First-principles data

Task: estimate the DFT (r2SCAN) result for the V_O-Hᵢ complex in α-quartz O₂Si in P3₂21 (charge -1, atom: Si with 1 H at 1.53 Å, 3 O at 1.69 to 1.77 Å and 1 Si at 2.43 Å, 1.2 Å from the defect).
Answer: ground-state Bader charge of Si 2.79 e and Bader charge difference Δq of Si (defective minus pristine crystal) -0.44 e

Q: What does RPBE//rev-vdW-DF2 give for the elementary step CH₃NH* + * → CH₃N* + H* on Mo₅Si₃(110) with Si termination (remark: not checked against measurements)?
A: The reaction energy with each species adsorbed separately is -0.19 eV.

Task: estimate the scalar-relativistic LDA result for an isolated system of one neutral lutetium atom and one neutral bismuth atom (zero of energy at infinitely separated atoms, lowest electronic state obtained) (remark: not checked against measurements; lacks spin-orbit coupling, which matters here).
Answer: interatomic potential energy U(r) at r = 1.2 Å 141.7 eV, interatomic potential energy U(r) at r = 1.3 Å 93.85 eV, interatomic potential energy U(r) at r = 1.4 Å 61.98 eV, interatomic potential energy U(r) at r = 1.5 Å 40.70 eV, interatomic potential energy U(r) at r = 1.6 Å 26.45 eV and interatomic potential energy U(r) at r = 1.8 Å 10.22 eV

Task: estimate the transition-state theory on rev-vdW-DF2//r2SCAN+rVV10 result for the reaction O-H* + Ru(EtCp)(NC4H4) → O-Ru(NC4H4)* + EtCpH (Ru(EtCp)(NC4H4) = (ethylcyclopentadienyl)(pyrrolyl)ruthenium) on monoclinic ZrO₂(1̄11), hydroxylated (4.5 bridging OH per nm²) (1.33 nm² supercell, gas pressure 10 Pa) (remark: this method missed its lab check on sticking probabilities; a higher saddle may lie on the way; an upper limit; with estimated vibrations).
Answer: base-10 logarithm of the per-site net rate in s⁻¹ at 150 °C, assuming no competing reactions -11.9, base-10 logarithm of the per-site net rate in s⁻¹ at 250 °C, assuming no competing reactions -8.3, base-10 logarithm of the per-site net rate in s⁻¹ at 350 °C, assuming no competing reactions -6.6 and base-10 logarithm of the per-site net rate in s⁻¹ at 450 °C, assuming no competing reactions -5.4

Task: estimate the optB88-vdW//rev-vdW-DF2 result for SiHOH* → SiOH* + H* on the Mo/Si-terminated (110) surface of tetragonal MoSi₂ (remark: the same calculation in rev-vdW-DF2 missed its lab check).
Answer: ETS − EIS, with the adsorbed reactant as initial state 0.62 eV

Q: What does harmonic transition-state theory on rev-vdW-DF2 give for the dissociation of Ir(cyclo[C(CHCH₃)CHCHCHCH])(CHD)* into Ir(CHD)* and cyclo[C(CHCH₃)CHCHCHCH]* on the Ir(211) surface (chd: 1,3-cyclohexadiene) (remark: this method missed its lab check on barriers; an earlier saddle may be higher; no saddle, and the path may rise further)?
A: The log₁₀ of the forward rate constant kf (s⁻¹) at 200 °C is 11.6, the log₁₀ of the forward rate constant kf (s⁻¹) at 300 °C is 11.8, the log₁₀ of the forward rate constant kf (s⁻¹) at 400 °C is 11.9 and the common logarithm of the rate constant of the back reaction in s⁻¹ per site, at 300 °C and unit coverages is 5.4.

Task: estimate the rev-vdW-DF2 on r2SCAN+rVV10 geometries result for one O atom on free-standing monolayer h-BN with a single N vacancy (the relaxed defect's two sides differ, and one is called the upper) (remark: barely checked against measurements).
Answer: E_ads at the preferred site (vs. isolated atom, > 0 if bound) 9.30 eV, energy relative to ½ O2 (at its deepest site) -6.24 eV and energy relative to an adatom on the pristine sheet (at its deepest site) -7.36 eV

Q: What does DFT (r2SCAN) give for the Σ3 (110) twist grain boundary in bcc Fe (remark: not checked against measurements)?
A: The ideal brittle fracture energy of the perfect lattice on the GB planes is 5.05 J m⁻².

Q: What does PBEsol on rescaled r2SCAN geometries give for a free-standing 0.82 nm diameter [100] nanowire of AlRu in Pm3̄m (wire stoichiometry Al₆Ru₆, 12 atoms in the 1D unit cell, temperature 300 K, axial current flow) (remark: not checked against measurements; functionals differ widely on its moments)?
A: The ballistic conductance at -0.2 eV relative to the Fermi level is 9.71 G₀, the ballistic conductance at -0.1 eV relative to the Fermi level is 8.55 G₀, the ballistic conductance at +0.1 eV relative to the Fermi level is 8.86 G₀ and the ballistic conductance at +0.2 eV relative to the Fermi level is 8.05 G₀.

Task: estimate the harmonic transition-state theory on RPBE//rev-vdW-DF2 result for the reaction cyclo[C(CHC)CH(O)CHCHCHCH]* → cyclo[C(CHC)CH(O)CHCCHCH]* + H* on Ru(10-11).
Answer: log₁₀ of the forward rate constant kf (s⁻¹) at 200 °C 7.8, log₁₀ of the forward rate constant kf (s⁻¹) at 300 °C 8.7, log₁₀ of the forward rate constant kf (s⁻¹) at 400 °C 9.4 and common logarithm of the rate constant of the back reaction in s⁻¹ per site, at 300 °C and unit coverages 7.1

Q: What does rev-vdW-DF2//r2SCAN+rVV10 give for the reaction N-H* + HfCl4 → N-HfCl3* + HCl at a full inhibitor layer of 1,2-ethanedithiol (bound by ethanedithiol + NH2* → C2H5S2* + NH3; 3.4 per nm²), less one molecule per cell, on amorphous Si₃N₄ with surface densities of 4.3 NH₂ and 4.3 NH per nm² (slab cell with a surface area of 1.16 nm²) (remark: not checked against measurements; a lower path may exist; an unconfirmed saddle; its edge-sharing tetrahedra may be unusually reactive; one patch of a glass that a learned potential made; the reference layer relaxed to a lower form; the slab has a lower form)?
A: The transition-state level, with the zero of energy at the separated reactants is 0.49 eV, the barrier height measured from the adsorbed state is 1.51 eV and the ΔETS = ETS(with inhibitor) − ETS(without inhibitor), best site on each surface is 1.55 eV.

Task: estimate the r2SCAN-D4//ωB97X-D3(BJ) result for the abstraction IrCl(CO)₃(g) + H(g) → Ir(CO)₃(g) + HCl(g) (remark: the same calculation in ωB97M-V missed its lab check on activation energies; the saddle lies below the separated products; strong spin-orbit coupling is left out).
Answer: doublet TS enthalpy relative to isolated reactants (T = 298 K) -50.4 kJ mol⁻¹